Simulation summary

CF₄ on non-crystalline HfO₂ with 6.7 F per nm², undissociated, 0.84 molecules/nm²; r2SCAN+rVV10 (remark: one small patch, and a learned potential made the glass; the surface is metastable, as it has a lower form); shortest F(adsorbate)-Hf(surface) bond length: 2.74 Å; largest Δd(C-F) on adsorption: 0.024 Å
hydroxylated α-quartz SiO₂(10-10) with 7.6 vicinal silanol groups per nm², In atom (in C2H6In; bonded to 2 C, and to 2 O of the surface) of the adsorbed product of the step O-H* + InMe3 → O-InMe2* + CH4, surface coverage 0.76 nm⁻²; r2SCAN on r2SCAN+rVV10 geometries (remark: the product may have lower forms); Q_Bader of In (ground state): 1.41 e; Bader charge of In with the core hole (hole charge included): 1.83 e; Bader electrons gained by the adsorbate upon core-hole creation (overestimates the charge transfer): 0.18